Computed values

With r²SCAN+rVV10, we obtain for Ru2InSb5 (space group Cmc21) a net magnetic moment of 0.0 μB per atom. Calculations on NaMgPS4 (space group I-4) with r²SCAN+rVV10 yield a net magnetic moment of 0.0 μB per atom. With r²SCAN+rVV10, we obtain for Hf3O7 (space group C2/m, no. 12) a formation energy of -3.4 eV per atom. Calculations on the (0001) surface of Cs3TlI4 (space group R-3m) with r²SCAN+rVV10 yield a surface energy of 0.2 J/m². Calculations on LiScTe2 (space group R-3m) with r²SCAN yield a shear modulus of 24 GPa and a Young's modulus of 58 GPa. Calculations on rubidium auride (space group P63/mmc, no. 194) with HSE yield a calculated band gap of 0.0 eV. Calculations on MoSi2O7 (space group P21, no. 4) with r²SCAN+rVV10 yield a formation energy of -2.6 eV per atom. Calculations on NiPdSi (space group P4/nmm) with r²SCAN yield a density of 8.51 g/cm³, an energy above competing phases of -42 meV/atom, a cohesive energy of 5.12 eV/atom and a states at Fermi level of 0.13 per eV per atom. With r²SCAN+rVV10, we obtain for NaAl(CO3)2·10H2O (space group P-1, no. 2) a shear modulus of 12.9 GPa and a Young's modulus of 32.6 GPa. With r²SCAN, we obtain for MnTcO4 (space group Cmmm, no. 65) (remark: the magnetic order is undecided) a net magnetic moment of 0.1 μB per atom. Calculations on CsIn4Bi3 (space group P-3m1, no. 164) with r²SCAN+rVV10 yield a net magnetic moment of 0.0 μB per atom. With r²SCAN+U, we obtain for CsCuMgF6 (space group Cm, no. 8) a density of 4.20 g/cm³ and an energy above competing phases of 8 meV/atom.